DFT results

| crystal | space group | theory | frequency of the lowest Γ-point optical mode (negative values denote imaginary frequencies) [cm^-1] |
|---|---|---|---|
| strontium copper silicide SrCuSi | P63/mmc, #194 | HISS | 83.61 |
| CaPd3B | P4mm | HSE06 | 105.6 |
| Sr4Mg2BiAsSb2 | Pm, #6 | PBEsol | 49.28 |
| barium tin oxide Ba3Sn2O7 | Cmmm, #65 | rigid-ion Morse (force field) | 34.16 |